- monoclinic SnBa₅S₆ (C2/m), -3% biaxial strain in the (100) plane: HSE volume 30.5 Å³/atom